Formula & Case & Theory & Remark & Result \\
\hline
an O vacancy with added H and F near the interface of amorphous HfO2 on amorphous In2O3 & 0.6 Å into the amorphous In2O3 from interface 1 & r2SCAN meta-GGA & one site in one model; a lower structure may be missing; its depth differs with its charge; not checked against measurements & passivation reaction energy (negative if exothermic) exchanging atoms with H2 molecules and F2 molecules (Fermi level at mid-gap of amorphous In2O3) -5.02 eV; passivation reaction energy (negative if exothermic) from HF (Fermi level at mid-gap of amorphous In2O3) -2.20 eV \\
an O vacancy with added H and F near the interface of amorphous SiO2 on amorphous InGaZnO4 & 1.3 Å into the amorphous InGaZnO4 from interface 1 & r2SCAN meta-GGA & one site in one model; a lower structure may be missing; not checked against measurements & passivation reaction energy (negative if exothermic) exchanging atoms with H2 molecules and F2 molecules (Fermi level at mid-gap of amorphous InGaZnO4) -4.96 eV; passivation reaction energy (negative if exothermic) from HF (Fermi level at mid-gap of amorphous InGaZnO4) -2.14 eV \\
O vacancy with added H and F near the a-Al$_{2}$O$_{3}$/a-InGaZnO$_{4}$ interface & z = 0.6 Å into amorphous Al$_{2}$O$_{3}$, with z = 0 at interface 1 & HSE06 hybrid DFT & one site in one model; a lower structure may be missing; not checked against measurements & passivation reaction energy (negative if exothermic) exchanging atoms with H2 molecules and F2 molecules (Fermi level at mid-gap of amorphous InGaZnO4) -4.80 eV; passivation reaction energy (negative if exothermic) from HF (Fermi level at mid-gap of amorphous InGaZnO4) -1.90 eV \\
an O vacancy with added H and F near the interface of amorphous Al2O3 on amorphous InGaZn4O7 & 0.2 Å into the amorphous Al2O3 from interface 1 & r2SCAN meta-GGA & one site in one model; a nearby site is lower; a lower state of another sort isn't counted; a lower structure may be missing; not checked against measurements & passivation reaction energy (negative if exothermic) exchanging atoms with H2 molecules and F2 molecules (Fermi level at mid-gap of amorphous InGaZn4O7) -4.82 eV; passivation reaction energy (negative if exothermic) from HF (Fermi level at mid-gap of amorphous InGaZn4O7) -2.01 eV \\